First-principles data

GGA-PBEsol gives La2Be2GeSi [P63mc] a G of 67.1 GPa and a Young's modulus of 157 GPa.
r²SCAN predicts that SrPt2 [Fd-3m] has a G of 55 GPa and a Young's modulus of 146 GPa.
r²SCAN predicts that Ti$_2$S [Pnnm, no. 58] has a G of 92 GPa and a Young's modulus of 231 GPa.
r2SCAN+rVV10 predicts that AgTiF6 [P4/m] has a G of 14 GPa and a Young's modulus of 38 GPa.
GGA-PBEsol predicts that Ta$_2$ZrN$_2$ [R$\bar{3}$m, no. 166] has a G of 124.5 GPa and a Young's modulus of 326 GPa.
r2SCAN+rVV10 predicts that B-vanadium(V) oxide has a G of 71 GPa and a Young's modulus of 182 GPa.
Experiment gives TiB2 (P6/mmm) a shear modulus of 237 GPa (ceramic) and a Young's modulus of 550 GPa (ceramic, hot-pressed). r²SCAN gives AlB2-type titanium diboride a G of 268 GPa and a Young's modulus of 599 GPa.
r²SCAN predicts that Ti$_5$ScN$_6$ [C2/m, no. 12] has a G of 196 GPa and a Young's modulus of 476 GPa.
r2SCAN+rVV10 gives P4S10 [R3c] a G of 4 GPa and a Young's modulus of 10 GPa.
r2SCAN+U predicts that FeCo$_2$SbO$_6$ [Pna2$_1$, no. 33] has a G of 57 GPa and a Young's modulus of 153 GPa.
r2SCAN+U predicts that CrAlLi$_3$O$_5$ [Pna2$_1$, no. 33] has a G of 45 GPa and a Young's modulus of 115 GPa.
r²SCAN predicts that TiMnN [P4/nmm, no. 129] has a G of 102 GPa and a Young's modulus of 249 GPa.
r2SCAN+rVV10 predicts that chromium selenide bromide (CrSeBr) [Pmmn, no. 59] has a G of 24 GPa and a Young's modulus of 58 GPa.
r²SCAN predicts that osmium monoboride (OsB) [I4$_1$md, no. 109] has a G of 174 GPa and a Young's modulus of 451 GPa.
r²SCAN gives Be$_2$Mn$_9$Nb$_6$Zr$_2$ [P$\bar{6}$m2, no. 187] a G of 85 GPa and a Young's modulus of 199 GPa.
r2SCAN+rVV10 predicts that BiAuCa [F$\bar{4}$3m, no. 216] has a G of 29 GPa and a Young's modulus of 75 GPa.